DFT results

monoclinic zirconia, manganese on the zirconium site (MnZr), spin magnetic moments of 4 and 5 μB in charge states -1 and -2, respectively by HSE06 hybrid DFT (remark: such barriers missed their lab check, and real ones can be far lower) -> classical barrier for electron capture at charge state -1 (configuration-coordinate diagram) 0.14 eV, Marcus barrier for electron capture in charge state -1 0.17 eV
rutile tin dioxide, hydrogen–zinc complex (H$_{i}$–Zn$_{Sn}$), charge -1, C1 symmetry, local vibrational mode: the highest of 2, mainly a stretch of O-H by PBEsol at r²SCAN's lattice (remark: rough, as the stretch pulls hard on its neighbours) -> ω$_{harm}$ 3165 cm^-1